According to LDA, TiCu in P4/mmm has a unit cell dimension a of 2.614 Å, a lattice parameter c of 3.849 Å, a theoretical density of 7.036 g/cm³, an avg. NN distance rNN of 2.614 Å and a shortest interatomic distance d_min of 2.614 Å. Experimentally, it has a = 3.14, c = 2.856 Å (δ, L1_0). Experimentally, TiCu (amorphous) has a density of 6.25 g/cm³. At the HSE06 level, V(S)^{×} in a sheet of titanium(IV) sulfide (periodic cell with 48 atoms) (remark: doubtful) shows a net spin magnetic moment per cell of 2 μB.